Task: estimate the GGA-PBEsol result for RhLaSi₃ (I4mm) (+3.6% shear, axes [100] and [001]) (remark: without LO-TO splitting).
Answer: highest phonon wavenumber at q = 0 (without LO–TO splitting) 371 cm-1

Q: What does r²SCAN give for a freestanding sheet of SnSiS₂Se₂ (+1.5% in-plane biaxial strain) (remark: doubtful)?
A: The CBM depth below vacuum is 5.9 eV.